DFT results

Within r²SCAN, the (110) surface of Zr6Pb2O [P4/mnc] is found to have a surface energy of 1.5 J/m2. orthorhombic P3Ti5 (111) [Pnma, no. 62] was studied in r²SCAN, where its surface energy equals 1.8 J/m2. Within r²SCAN, cubic NTa3Zn2 (110) [P4132, no. 213] is found to have a surface energy of 2.6 J/m2. orthorhombic CuKScTe3 (130) [Cmcm, no. 63] was studied in r²SCAN, where its surface energy equals 0.3 J/m2. Within r²SCAN+rVV10, cubic ordered GaSb0.75As0.25 (331) [P-43m, no. 215] (remark: may be polar) is found to have a surface energy of 0.8 J/m2. The (311) surface of HgIn2O4 [Fd-3m] was studied in r²SCAN (remark: may be polar), where its surface energy equals 1.2 J/m2. orthorhombic Bi2Ca (131) [Cmcm, no. 63] was studied in r²SCAN+rVV10, where its surface energy equals 0.6 J/m2. Within r²SCAN+rVV10, the (001) surface of CsNaTe [P4/nmm] is found to have a surface energy of 0.2 J/m2.